| crystal | space group | case | functional | result |
|---|---|---|---|---|
| barium zinc oxide (Ba3ZnO4) | R-3c | - | derived from a search for surface states (r2SCAN) | surface-to-bulk band gap ratio (semilocal DFT) 84 % |
| ZrP2O7 (zirconium pyrophosphate) | Pnnm | - | DD-r2SCANH with spin-orbit coupling | difference between the lowest direct and fundamental band gaps (E_dir − E_g) in DD-r2SCANH 0.00 eV |
| MnAl2Si | P42/mnm | - | r2SCAN+rVV10 | net magnetization 0.00 Bohr magnetons per atom |
| LuRhSn | P-62m | - | r2SCAN | volume per atom 20.0 Å3/atom |
| silver zinc indium sulfide (AgZn3InS5) | P1 | Co(i) | r2SCAN, against HSE06's band edges | donor CTL below the CB minimum 0.37 eV; deepest defect transition level, from the nearer of the VBM and CBM 0.69 eV |
| BaAl2O(BO3)2 | R32 | (0001) surface plane | learned potential, on a structure that it relaxed and DFT didn't | OH adsorption energy from a machine learning potential (structure relaxed with that potential, not DFT) 2.17 eV |
| manganese indium aluminum phosphide (MnIn17Al18P36) | Pm | - | PBEsol | volume per atom 22.6 Å3/atom |
| CaRe2O8 (calcium perrhenate) | P-3m1 | - | r2SCAN+rVV10 | incompressibility 29 GPa |
| ilmenite NiTiO3 | R-3 | (01-15) surface | r2SCAN | surface energy per unit area 1.22 J/m2 |
| aluminum titanium nitride (AlTi3N4) | Pm-3m | - | r2SCAN | shear modulus G 200 GPa; tensile modulus 487 GPa |
| Sr2Ge (distrontium germanide) | Pnma | - | HSE06 | computed bandgap energy 0.74 eV |
| scandium magnesium oxide (Sc2MgO) | P6_3/mmc | - | r2SCAN+rVV10 | ΔE_f -1.60 eV/atom |